Nb(OEt)5 adsorbed on α-cristobalite SiO2(101) with 4.9 single silanols per nm², molecular adsorbate, areal density 0.61 nm⁻² by RPBE-D3//r2SCAN+rVV10 (remark: the same calculation in r2SCAN+rVV10 missed its lab check; counts from the monomer, though the vapour can be largely dimers) → adsorption energy E_ads (negative = exothermic) -1.15 eV